1. Nb6WAl (space group Pm-3), Ga_Al defect, 1 out of 4: PET-OMAD-S (machine-learned potential) substitution energy -0.10 eV
2. Heusler NbRu2Al, Mn_Nb defect, 1 out of 8: SevenNet-l3i5 (machine-learned potential) substitution energy 1.36 eV
3. Ru2Al3 (space group I4/mmm), Ag_Ru defect, 1 out of 10: r2SCAN substitution energy 1.77 eV
4. chalcopyrite CdGeAs2 (space group I-42d), Bi substituting for Cd, 1 in 8: PBEsol (remark: doubtful) substitution energy 1.60 eV